DFT results

| Formula | Space group | Case | Method | Result |
|---|---|---|---|---|
| Nb$_{3}$Te$_{2}$ | No. 139 | - | vdW-DF-cx | mean atomic volume 21.9 Å³ per atom |
| PtSe | R-3m | (0001) surface, sites: 1 | RPA, on RPBE's structures | ΔE_O* (RPA) 2.05 eV |
| α-quartz SiO2 | P3221 | neutral O vacancy, O-rich | r²SCAN+U | ΔE$_{f}$ 5.85 eV |
| Nb$_{2}$Mo$_{2}$AlC$_{3}$ | No. 186 | - | r2SCAN | enthalpy of formation -0.40 eV/atom |
| ScAgZn$_{4}$ | No. 216 | neutral vacant Zn site (Va$_\text{Zn}$) | r2SCAN | change in net magnetic moment per vacancy 0.00 Bohr magnetons |
| Cu(CO)(HSO4) | P2_1/c, #14 | (100) slab | r²SCAN+rVV10 | surface energy γ 0.11 J m⁻² |
| TiPt$_{3}$Cu$_{2}$ | No. 65 | - | r2SCAN | rms electron velocity at the Fermi level 5.27 10⁵ m/s; Drude plasma frequency for E ∥ a 4.76 eV; b-axis plasma frequency 4.02 eV; c-axis plasma frequency 4.74 eV |
| MgSb4Te7 | P-3m1 | - | HSE06 | calculated direct gap E$_{g}$^dir 0.40 eV; bandgap calculated with spin–orbit coupling (SOC) 0.08 eV |